First-principles data

HSE06 hybrid DFT run on (001) silicon with a SiO2 overlayer, Si dangling bond (backed by three Si, a model of the Pb1 centre) with added H near the interface, 0.7 Å into the Si from interface 2 (remark: one site in one model; shallow levels aren't counted; a lower structure may be missing) finished: stable charge q for EV ≤ EF ≤ EC of Si = 0.00 e